| compound | space group | case | method | remark | result |
|---|---|---|---|---|---|
| ZnBaGe | Cmcm, No. 63 | - | HSEsol | - | D(E) averaged from about 0.4 eV below to about 0.4 eV above EF 0.202 states/eV per atom |
| FeCaSrBaO6 | F-43m, No. 216 | Sc replacing Ca (ScCa), 1 in 4 | HSE | - | D(E) averaged from about 0.4 eV below to about 0.4 eV above EF 0.141 states/eV per atom; degree of spin polarisation around EF -97.91 %; total spin magnetic moment of the cell 15 Bohr magnetons; largest atomic spin magnetic moment 2.666 Bohr magnetons |
| ZnAg2Mg5 | Pbam, No. 55 | Ga replacing Zn (GaZn), 1 in 4 | HSE | - | D(E) averaged from about 0.4 eV below to about 0.4 eV above EF 0.252 states/eV per atom |
| TiPt12In3 | P4/mmm | - | OFR2 | - | D(E) averaged from about 0.4 eV below to about 0.4 eV above EF 0.590 states/eV per atom |
| Ni3In | P63/mmc | Ca substituting for In, 1 in 6 | r²SCAN | - | D(E) averaged from about 0.4 eV below to about 0.4 eV above EF 0.837 states/eV per atom; total spin magnetic moment of the cell 4.894 Bohr magnetons; largest atomic spin magnetic moment 0.319 Bohr magnetons |
| Ag3ScCa2 | P4/mmm, No. 123 | Cd replacing Ag (CdAg) (14-fold site), 1 in 12 | HISS | - | D(E) averaged from about 0.4 eV below to about 0.4 eV above EF 0.586 states/eV per atom |
| CuIr2Zr | P4/mmm, No. 123 | - | r2SCAN+SOC | - | D(E) averaged from about 0.4 eV below to about 0.4 eV above EF 0.679 states/eV per atom |
| rock-salt TiC | Fm-3m | - | GGA-PBEsol | - | D(E) averaged from about 0.4 eV below to about 0.4 eV above EF 0.163 states/eV per atom |
| TiMo5Al2 | R-3m | - | r2SCAN-L | - | D(E) averaged from about 0.4 eV below to about 0.4 eV above EF 1.139 states/eV per atom |
| Pt2ScY | P21/m, No. 11 | Ta replacing Y (TaY), 1 in 8 | TM | - | D(E) averaged from about 0.4 eV below to about 0.4 eV above EF 0.532 states/eV per atom |
| SnCu2MgTe4 | P-42m, No. 111 | - | rVV10 | doubtful: the average over energy may be far from the value at the Fermi level itself, and can even change the other way | D(E) averaged from about 0.4 eV below to about 0.4 eV above EF 0.296 states/eV per atom |
| B6C | R-3m, No. 166 | Ga replacing C (GaC), 25% Ga | DFT-LDA | doubtful: the average over energy may be far from the value at the Fermi level itself, and can even change the other way | D(E) averaged from about 0.4 eV below to about 0.4 eV above EF 0.145 states/eV per atom |